Computed values

r²SCAN + spin-orbit coupling gives holes in SrCa2Te3 in Immm, No. 71 an absolute Seebeck coefficient S(T = 600 K) at doping level N = 1e+18 cm⁻³ of 546 μV/K, an absolute Seebeck coefficient S(T = 600 K) at doping level N = 1e+19 cm⁻³ of 350 μV/K, an absolute Seebeck coefficient S(T = 600 K) at doping level N = 1e+20 cm⁻³ of 167 μV/K and an absolute Seebeck coefficient S(T = 600 K) at doping level N = 1e+21 cm⁻³ of 52 μV/K.